DFT results

We ran r2SCAN+rVV10 on rescaled PBEsol geometries on adsorbed H* on the (111) facet of Cu [Fm-3m, no. 225] (stepped (557) without reconstruction, close-packed A step with fourfold microfacet, 12.4 Å terrace width, 7.6 Å of step per H) (remark: not checked against measurements) and found that its step binding energy (most stable step site vs. most stable terrace site, positive if the step is favored) is 0.08 eV, its change in step formation energy per unit length when H moves from a terrace site to a step site is -10 meV/Å, its base-10 logarithm of the occupation of the most favourable step site relative to the most favourable terrace site (dilute Boltzmann approximation, 25 °C) is 1.3, its base-10 logarithm of the occupation of the most favourable step site relative to the most favourable terrace site (dilute Boltzmann approximation, 200 °C) is 0.8 and its base-10 logarithm of the occupation of the most favourable step site relative to the most favourable terrace site (dilute Boltzmann approximation, 400 °C) is 0.6. When adsorbed atomic O on the (111) surface of Ni [Fm-3m] (unreconstructed, with the A step (close-packed, with a square microfacet), on the vicinal (557) surface with terraces 12.0 Å wide, one O per 7.3 Å of step) is calculated with r2SCAN+rVV10 on rescaled PBEsol geometries (remark: not checked against measurements; a single point with large forces left, so relaxing it would change the energy), the step binding energy (most stable step site vs. most stable terrace site, positive if the step is favored) is 0.17 eV, the change in step formation energy per unit length when O moves from a terrace site to a step site is -23 meV/Å, the base-10 logarithm of the occupation of the most favourable step site relative to the most favourable terrace site (dilute Boltzmann approximation, 25 °C) is 2.9, the base-10 logarithm of the occupation of the most favourable step site relative to the most favourable terrace site (dilute Boltzmann approximation, 200 °C) is 1.8 and the base-10 logarithm of the occupation of the most favourable step site relative to the most favourable terrace site (dilute Boltzmann approximation, 400 °C) is 1.3.